SnCd3SSe3 (R3m, #160), constrained to the SnGe3SSe3 lattice
functional: HSE06
calculated energy gap: 0.00 eV